According to DFT-LDA, the intermetallic Sc$_{5}$Co$_{2}$In$_{4}$(100) surface (Pbam) (t$_{film}$ = 7.5 Å) (remark: doubtful: it includes the strain energy of another functional's geometry) has a surface energy γ of 1.42 J/m².
According to r2SCAN+SOC, a (10$\bar{1}$0) slab of Sr$_{3}$AuIn$_{3}$Ge$_{2}$ (strontium gold indium germanide) (P$\bar{6}$2m) (t$_{film}$ = 19.6 Å) (remark: doubtful: it includes the strain energy of another functional's geometry) has a surface energy γ of 0.77 J/m².
At the r2SCAN meta-GGA level, the ordered LaP$_{0.8}$As$_{0.2}$(100) surface (Immm) (t$_{film}$ = 8.5 Å) shows a surface energy γ of 1.21 J/m².
According to r2SCAN meta-GGA, the (101) surface of BaIr2Sn2 (I4/mmm) (8.3 Å film) has a surface energy γ of 0.95 J/m².